Mo2 Ta1 W1 (space group Immm, no. 71) was studied in PET-OMAD-S (machine-learned potential), where its lowest optical phonon at the zone centre (negative if imaginary) equals 151.5 cm⁻¹. Al1 As1 Ga1 N1 (space group P222_1, no. 17) was studied in PET-OMAD-S (machine-learned potential), where its lowest optical phonon at the zone centre (negative if imaginary) equals 102.8 cm⁻¹.